Formula, Symmetry, System, Method, Result
Pd3In, Pm-3m, -, DFT-LDA, density of states within about 0.2 eV of the Fermi level 0.800 states/eV per atom; mean Fermi velocity 3.557 10⁵ m/s
CoNi2Si6, Immm, uniaxial [100] strain of +1.5%, GGA-PBEsol, longest distance from Co to its first shell of neighbours 2.317 Å; mean transverse strain -0.411 %